Simulation summary

formula & space group & case & functional & result \\
\hline
PbGe$_2$SiO$_8$ & C2, no. 5 & - & DFT (PBE) & min. Si–1NN distance 1.648 Å; distance from Si to its farthest first-shell neighbor 1.649 Å \\
RuCo$_5$ & C2/m, no. 12 & (100) biaxial strain, ε = -3% & DFT (r2SCAN) & net magnetization 1.58 μ_B/atom \\